Formula  Case  Theory  Total magnetization of the cell [μB]  Maximum atom-resolved spin moment [μB]
cubic perovskite cesium calcium hydride  neutral vacancy on the H sublattice (V$_\text{H}$), supercell of 40 atoms  r²SCAN  0.999  0.049